Calculated properties

Formula	Space group	System	Method	Result
hexagonal GaP(11-20)	-	7.8 Å film	PBE	mean NN distance 2.343 Å; distance between the top and bottom atomic planes of the slab 6.187 Å; minimum nearest-neighbour distance 2.320 Å
KCaCO3F(11-20)	P-6m2, no. 187	5.2 Å film	PBE	mean NN distance 1.799 Å; distance between the top and bottom atomic planes of the slab 4.483 Å; minimum nearest-neighbour distance 1.271 Å
Au2Al	-	(110) thin film, about 9 Å thick, with Hf for the outermost Al	LDA	mean NN distance 2.707 Å; vertical distance between the top and bottom atoms 7.176 Å; minimum distance d_min from a substitution site to any atom in the rest of the slab 2.748 Å
CoAg(11-20)	P-6m2, no. 187	4.1 Å film	PBE	mean NN distance 2.477 Å; distance between the top and bottom atomic planes of the slab 2.962 Å; minimum nearest-neighbour distance 2.107 Å
Y2In(10-10)	P63/mmc, no. 194	13.8 Å film	PBEsol	mean NN distance 3.112 Å; distance between the top and bottom atomic planes of the slab 12.23 Å; minimum nearest-neighbour distance 2.968 Å
rock-salt PbTe	Fm-3m	(001) surface, 19.7 Å film	PBE	mean NN distance 3.120 Å; distance between the top and bottom atomic planes of the slab 16.49 Å; minimum nearest-neighbour distance 3.070 Å
FeCoPtNi(110)	Pmm2, no. 25	8.4 Å film	PBEsol	mean NN distance 2.472 Å; distance between the top and bottom atomic planes of the slab 6.355 Å; minimum nearest-neighbour distance 2.445 Å
Li3Sc2AlAs3I3(10-10)	P31m, no. 157	6.0 Å film	PBE	mean NN distance 2.618 Å; distance between the top and bottom atomic planes of the slab 5.327 Å; minimum nearest-neighbour distance 2.406 Å
β-GaS	P63/mmc	sheet, 3 layers	PBE+D3(BJ)	mean NN distance 2.342 Å; vertical distance between the top and bottom atoms 20.04 Å; average interlayer distance d 7.705 Å
BeOs2Si	-	(110) thin film, about 8 Å thick (on the ordered crystal's own axes), with Ge for the outermost Be	PBEsol	mean NN distance 2.448 Å; vertical distance between the top and bottom atoms 7.111 Å; minimum distance d_min from a substitution site to any atom in the rest of the slab 2.543 Å
PtAuSn8(100)	C222, no. 21	9.7 Å film	PBEsol	mean NN distance 2.724 Å; distance between the top and bottom atomic planes of the slab 8.819 Å; minimum nearest-neighbour distance 2.657 Å
TiPtSi2(100)	Pmn21, no. 31	5.4 Å film	PBE	mean NN distance 2.475 Å; distance between the top and bottom atomic planes of the slab 3.837 Å; minimum nearest-neighbour distance 2.395 Å